When the acid-assisted hydrolytic rupture of the Si–Br bond in SiH(SiH3)2–Br (a cluster mimicking halogen-etched silicon) by the H3O⁺ ion in aqueous media (with 3 extra explicit water molecules and 1 M etchant, via an associative route) is calculated with ωB97M-V/SMD//B3LYP-D4 (remark: this method missed its lab check; no saddle was found, so a constrained structure stands in for it; probably too high, as the hydronium must stay beside the bond), the ΔE‡_el (separated reactants → TS1, Si-O bond formation) is -6.0 kJ/mol.

We ran ωB97M-V/SMD//B3LYP-D4 on the aqueous oxidation of the Si-Si bond of SiH(GeH3)(SiH3)-SiH3 (a cluster model of SiGe) by HO2⁻ (stepwise oxidation mechanism, 3 additional explicit waters, etchant concentration 1 mol/L) (remark: this method missed its lab check; the vibrations don't confirm a saddle) and found that its ΔE‡_el (separated reactants → TS1, Si-O bond formation) is -23.8 kJ/mol.

We ran ωB97M-V/SMD//B3LYP-D4 on Ge–Si bond oxidation by peracetic acid in water (Ge(GeH3)2(OH)–SiH3 cluster model of SiGe) (stepwise oxidation mechanism, 3 additional explicit waters, etchant concentration 1 mol/L) (remark: this method missed its lab check; the vibrations don't confirm a saddle) and found that its ΔE‡_el (separated reactants → TS1, Si-O bond formation) is 6.9 kJ/mol.

We ran ωB97M-V/SMD//B3LYP-D4 on the oxidation of the Ge–H bond in the SiGe cluster model Ge(SiH3)2F–H by HO2⁻ in water (stepwise oxidation mechanism, 3 additional explicit waters, etchant concentration 1 mol/L) (remark: this method missed its lab check; no saddle was found, so a constrained structure stands in for it) and found that its ΔE‡_el (separated reactants → TS1, Ge-O bond formation) is -30.9 kJ/mol.

We ran ωB97M-V/SMD//B3LYP-D4 on the cleavage of the Si–Ge bond by aqueous F⁻ in the SiH2F-GeH3 cluster model of SiGe (with 3 extra explicit water molecules and 1 M etchant, via an associative route) (remark: this method missed its lab check; no saddle was found, so a constrained structure stands in for it) and found that its ΔE‡_el (separated reactants → TS1, Si-F bond formation) is -24.5 kJ/mol.

We ran ωB97M-V/SMD//B3LYP-D4 on Si-H bond cleavage in Si(OSiH3)(SiH3)2-H (cluster model of Si native oxide) by aqueous HF2⁻ (with 3 extra explicit water molecules and 1 M etchant, via an associative route) (remark: this method missed its lab check; no saddle was found, so a constrained structure stands in for it) and found that its ΔE‡_el (separated reactants → TS1, Si-F bond formation) is 24.5 kJ/mol.

When the Ge–Si oxidation reaction between HO2⁻ and the GeF3–SiH3 molecular cluster model of SiGe in aqueous solution (stepwise oxidation mechanism, 3 additional explicit waters, etchant concentration 1 mol/L) is calculated with ωB97M-V/SMD//B3LYP-D4 (remark: this method missed its lab check; no saddle was found, so a constrained structure stands in for it), the electronic energy of the first transition state relative to the separated reactants (Si-O forms and Ge-Si breaks) is -36.2 kJ/mol.

When the cleavage of the Ge–H bond in GeF3-H by aqueous HF (with 3 extra explicit water molecules and 1 M etchant, via an associative route) is calculated with ωB97M-V/SMD//B3LYP-D4 (remark: this method missed its lab check; no saddle was found, so a constrained structure stands in for it), the ΔE‡_el (separated reactants → TS1, Ge-O bond formation) is -12.9 kJ/mol.